Simulation summary

| formula | system | functional | remark | XPS chemical shift of Ta 4f7/2 from the substrate component [eV] |
|---|---|---|---|---|
| bare cubic TaN(100), distorted | surface Ta atom (bonded to 5 N, and to Si of the adsorbate; 0.6 Å below the adsorbate-free surface's top heavy atom) beside reacted SiMe3(NHSiMe3) (split into C3H10NSi (on Ta) and C3H9Si (on Ta)), coverage 0.65 per nm² | PBEsol ΔSCF on r2SCAN+rVV10 geometries | its lab check passed, but had no case like this; the thin slab distorts; the surface is metastable, as it has a lower form; the slab is probably too thin, so it may be 0.4 eV off; other products may be lower | -0.42 |